First-principles data

Mn5 Nb1 Ru4 (Cmmm)
functional: r2SCAN
magnetic moment per atom: 0.00 μ_B/atom

KLi3S2 (P-3m1)
functional: r2SCAN
density: 1.89 g cm⁻³
E<sub>compound</sub> − E<sub>competing</sub> phases: 47 meV/atom
E<sub>coh</sub> per atom: 3.33 eV per atom